First-principles data

Mo4AlS8 (space group F-43m), +0.75% biaxial strain in the (001) plane by PBEsol → magnetic moment per atom 0.04 Bohr magnetons per atom
PtNiAgCu5 (space group Pmm2, No. 25), +1.5% uniaxial strain along [001] by EAM (force field) → strain energy per atom 0.519 meV per atom, σ (uniaxial, tension positive) 0.895 GPa